DFT results

According to r²SCAN, LiMnGe (F-43m, #216) has a maximum atomic magnetic moment μ_max of 4.05 Bohr magnetons, a saturation magnetisation μ_0M_s of 0.87 T, a magnitude of the spin polarisation of the Fermi-level density of states of 100 % and an energy gain of the FM state over the most stable alternative spin configuration of 185 meV per magnetic atom.